Simulation summary

DFT (r2SCAN) predicts that FrAlTe2 in P63/mmc has a crystallographic density Dx of 6.054 g/cm^3, a mean NN distance of 3.111 Å, a unit-cell parameter a of 4.217 Å, a unit-cell parameter c of 18.00 Å and a mean Al-site bond distance (CN = 6) of 2.862 Å.